Computed values

We ran r2SCAN+U on orthorhombic CoBO3 in C222_1 and found that its formation energy is -1.78 eV per atom.
When Sr3Mn2As2F4 in R-3m is calculated with r2SCAN, the formation energy is -2.71 eV per atom.
We ran r2SCAN on orthorhombic NaZnAl in Imma and found that its formation energy is -0.02 eV per atom.
We ran r2SCAN+U on monoclinic CoF3 in C2/m and found that its formation energy is -2.12 eV per atom. Measurements on CoF3 (R-3c) find a formation enthalpy of -2.101 eV/atom (298 K).